Calculated properties

compound; symmetry; system; method; remark; result
AuAl2; Fm-3m; Ca on Al's site; optB86b-vdW on r²SCAN geometries; "not checked against measurements; may not be converged with the cell's size"; heat of solution of calcium (references: bulk Ca and bulk Al) 0.59 eV
TaB2; P6/mmm; Cr on Ta's site; RPBE on r²SCAN geometries; not checked against measurements; heat of solution of chromium (references: bulk Cr and bulk Ta) 0.80 eV